{"compound": "InGaZnO₄ (amorphous)", "system": "In atom (bonded to 5 O and 1 H; to 6 O without the defect; 1.98 Å from the defect) at an O vacancy holding one H (charge -1; as H on metal; the missing O was bonded to 2 In, 1 Ga and 1 Zn; nearest metals In at 2.1 Å, Ga at 2.1 Å, Zn at 2.2 Å, In at 2.3 Å and Zn at 3.3 Å)", "method": "r2SCAN meta-GGA", "remark": "not checked against measurements; a learned potential made the glass; it may ionize in a larger cell; metals trap two of the electrons, and in HSE06 such forms are almost never as stable as charge +1; without the cell's charged background, about 0.2 eV higher per unit of positive charge; with the core hole its sign may differ", "initial-state In 1s binding-energy shift (relative to its element's mean in the defect-free film) [eV]": 0.11, "initial-state In 1s binding-energy shift (relative to the same atom without the defect) [eV]": 0.10}
{"compound": "amorphous oxide of In and Ga in the atomic ratio 3:1", "system": "In atom (bonded to 5 O; to 6 O without the defect; 2.56 Å from the defect) at interstitial H (charge -1; as a hydroxyl; nearest metals In at 2.6 Å, In at 2.6 Å, In at 2.6 Å, In at 2.8 Å and In at 3.1 Å)", "method": "r2SCAN meta-GGA", "remark": "not checked against measurements; a learned potential made the glass; it may ionize in a larger cell; metals trap two of the electrons, and in HSE06 such forms are almost never as stable as charge +1; includes a lasting rearrangement of the glass; without the cell's charged background, about 0.2 eV higher per unit of positive charge; with the core hole its sign may differ", "initial-state In 1s binding-energy shift (relative to its element's mean in the defect-free film) [eV]": 0.11, "initial-state In 1s binding-energy shift (relative to the same atom without the defect) [eV]": -0.15}
{"compound": "amorphous In-Ga-Zn-O (In:Ga:Zn = 4:2:3)", "system": "In atom (bonded to 5 O; 3.50 Å from the defect) at interstitial H (charge -1; as a hydroxyl; nearest metals Zn at 2.3 Å, Ga at 2.5 Å, Zn at 2.6 Å, In at 2.8 Å and Zn at 2.9 Å)", "method": "r2SCAN meta-GGA", "remark": "not checked against measurements; a learned potential made the glass; it may ionize in a larger cell; metals trap two of the electrons, and in HSE06 such forms are almost never as stable as charge +1; includes a lasting rearrangement of the glass; without the cell's charged background, about 0.2 eV higher per unit of positive charge; with the core hole its sign may differ", "initial-state In 1s binding-energy shift (relative to its element's mean in the defect-free film) [eV]": 0.15, "initial-state In 1s binding-energy shift (relative to the same atom without the defect) [eV]": 0.14}
{"compound": "amorphous In2O3", "system": "In atom (bonded to 5 O; 3.06 Å from the defect) at interstitial H (charge +1; as a hydroxyl; nearest metals In at 2.9 Å, In at 2.9 Å, In at 2.9 Å, In at 3.1 Å and In at 3.1 Å)", "method": "r2SCAN meta-GGA", "remark": "not checked against measurements; a learned potential made the glass; without the cell's charged background, about 0.2 eV higher per unit of positive charge; with the core hole its sign may differ", "initial-state In 1s binding-energy shift (relative to its element's mean in the defect-free film) [eV]": 0.34, "initial-state In 1s binding-energy shift (relative to the same atom without the defect) [eV]": 0.02}
{"compound": "amorphous In-Ga-Zn-O (In:Ga:Zn = 10:1:1)", "system": "In atom (bonded to 5 O; 2.95 Å from the defect) at an O vacancy (charge 0; the missing O was bonded to 3 In; nearest metals In at 2.0 Å, In at 2.1 Å, In at 2.3 Å, In at 2.9 Å and Zn at 3.2 Å)", "method": "r2SCAN meta-GGA", "remark": "not checked against measurements; a learned potential made the glass; it may ionize in a larger cell; with the core hole its sign may differ", "initial-state In 1s binding-energy shift (relative to its element's mean in the defect-free film) [eV]": 0.23, "initial-state In 1s binding-energy shift (relative to the same atom without the defect) [eV]": 0.06}